Calculated properties

Ni4InSn2Sb (space group I4/mmm) by PBEsol+DMFT -> largest paramagnetic-state d-shell local moment at long times 0.079 μ_B, maximum instantaneous local moment of a d shell 0.944 μ_B, quasiparticle mass enhancement 1/Z 1.226